CsK₂RbAu₂P₂ (Pm, no. 6) by r²SCAN (remark: without LO-TO splitting) → highest-frequency Γ mode without LO–TO splitting 307 cm^-1
HfTi₃Si₂C₆ (P3m1, no. 156) by r²SCAN (remark: without LO-TO splitting) → highest-frequency Γ mode without LO–TO splitting 812 cm^-1
intermetallic ZrTiNi (P4/nmm, no. 129) by r²SCAN (remark: without LO-TO splitting) → highest-frequency Γ mode without LO–TO splitting 297 cm^-1
LaFe₂Ge₂ (lanthanum iron germanide) (I4/mmm, no. 139), ε_[100] = +0.8%, uniaxial by MACE-MPA-0 (machine-learned potential) (remark: without LO-TO splitting) → highest-frequency Γ mode without LO–TO splitting 254 cm^-1
AsSBr (P-1, no. 2) by vdW-DF3-opt2 (remark: without LO-TO splitting) → highest-frequency Γ mode without LO–TO splitting 323 cm^-1
In₄P₂BiSb (P-4m2, no. 115) by AM05 (remark: without LO-TO splitting) → highest-frequency Γ mode without LO–TO splitting 284 cm^-1
Ga₃Al₂As₄Sb (R3m, no. 160) by GGA-PBEsol (remark: without LO-TO splitting) → highest-frequency Γ mode without LO–TO splitting 363 cm^-1
SnSi₃ (tin silicide) (Imm2, no. 44), ε_[001] = +0.8%, uniaxial by r²SCAN (remark: without LO-TO splitting) → highest-frequency Γ mode without LO–TO splitting 466 cm^-1